DFT results

Q: What does ωB97X-D3(BJ) give for the product complex of the gas-phase reaction Ru(dmpd)2 + Si(NH2)4 → Ru(NHSi(NH2)3)(dmpd) + Hdmpd (singlet; second reactant: a molecular model of an amino group; surface modeled: silicon nitride; Hdmpd: 2,4-dimethyl-1,3-pentadiene, dmpd: 2,4-dimethylpentadienyl)?
A: The hydrogen–carbon distance for the bond that the reaction forms is 1.10 Å and the MBO(H–C) for the bond formed during the reaction is 0.94.

Task: estimate the ωB97X-D3(BJ) result for the transition state for Al(CH3)3 + SiH3OH → Al(OSiH3)(CH3)2 + CH4 in the gas phase (singlet path; second reactant: a molecular model of a lone silanol, in its smallest model; surface modeled: silica).
Answer: r(H–C) for the bond being formed 1.54 Å and Mayer bond order of the forming H-C bond 0.34

Task: estimate the ωB97X-D3(BJ) result for the transition state of the gas-phase reaction Mo(MeCp)(CO)2(NO) + C6H5OH → Mo(OC6H5)(CO)2(NO) + MeCpH (singlet path; second reactant: a molecular model of a phenolic hydroxyl; surface modeled: an oxidised carbon mask, or a resist; MeCpH: 1-methylcyclopentadiene).
Answer: r(H–C) for the bond being formed 1.31 Å and Mayer bond order of the forming H-C bond 0.58

Q: What does ωB97X-D3(BJ) give for the Co(CH2CHCH2)(CO)3 + HCl → CoCl(CO)3 + CH3CHCH2 protolysis transition state in the gas phase (triplet pathway)?
A: The r(H–C) for the bond being formed is 1.61 Å and the Mayer bond order of the forming H-C bond is 0.28.

Task: estimate the ωB97X-D3(BJ) result for the transition state of the gas-phase protolysis CoCp(CO)2 + HCl → CoCl(CO)2 + CpH (triplet pathway).
Answer: r(H–C) for the bond being formed 1.78 Å and Mayer bond order of the forming H-C bond 0.17

Task: estimate the ωB97X-D3(BJ) result for the homogeneous gas reaction RuO4 + CH3OH → RuO2(OHCH2O)(OH) (addition route).
Answer: r_H–C (broken bond, product geometry) 3.59 Å, residual H···C Mayer bond order in the product after cleavage of that bond 0.00, H-O distance in the product (new bond) 0.97 Å, MBO(H–O) for the new bond in the product 0.94, C-O distance in the product (new bond) 1.42 Å and MBO(C–O) for the new bond in the product 0.90

Q: What does ωB97X-D3(BJ) give for the transition state of the gas-phase protolysis Ru(EtCp)2 + HCOOH → Ru(EtCp)(HCOO) + EtCpH (singlet path; EtCpH: 1-ethylcyclopentadiene)?
A: The r(H–C) for the bond being formed is 1.14 Å and the Mayer bond order of the forming H-C bond is 0.81.

Task: estimate the ωB97X-D3(BJ) result for the transition state of the gas-phase silylation Rh(cod)Cp + SiH4 → Rh(SiH3)(cod) + CpH (singlet path, step 2 of 2; cod: 1,5-cyclooctadiene).
Answer: hydrogen–carbon distance for the bond that the reaction forms 1.64 Å and MBO(H–C) for the bond formed during the reaction 0.33

Q: What does ωB97X-D3(BJ) give for the product complex of the gas-phase protolysis CoCp(CO)2 + HI → CoI(CO)2 + CpH (S = 0)?
A: The hydrogen–carbon distance for the bond that the reaction forms is 1.10 Å and the MBO(H–C) for the bond formed during the reaction is 0.94.

Q: What does ωB97X-D3(BJ) give for the gas-phase reaction CoCp2 + Si(OH)(NH2)3 → Co(OSi(NH2)3)Cp + CpH (second reactant: a molecular model of a silanol on nitride; surface modeled: silicon nitride)?
A: The r_H–C (new bond in product 2) is 1.11 Å and the MBO(H–C) for the new bond in the second product is 0.92.

Q: What does ωB97X-D3(BJ) give for the transition state of the gas-phase protolysis Ga(CH3)3 + CH3OH → Ga(CH3O)(CH3)2 + CH4 (singlet path)?
A: The r(H–C) for the bond being formed is 1.43 Å and the Mayer bond order of the forming H-C bond is 0.44.

Q: What does ωB97X-D3(BJ) give for the initial complex formed between Al(C2H5)3 and CH3OH in the gas phase before protolytic cleavage to Al(C2H5)2(CH3O) and C2H6 (S = 0)?
A: The hydrogen–carbon distance for the bond that the reaction forms is 2.92 Å and the MBO(H–C) for the bond formed during the reaction is 0.00.

Task: estimate the ωB97X-D3(BJ) result for the reactant complex of the gas-phase protolysis Ru(EtCp)(dmpd) + HCl → Ru(EtCp)Cl + Hdmpd (singlet; Hdmpd: 2,4-dimethyl-1,3-pentadiene, dmpd: 2,4-dimethylpentadienyl).
Answer: hydrogen–carbon distance for the bond that the reaction forms 2.41 Å and MBO(H–C) for the bond formed during the reaction 0.03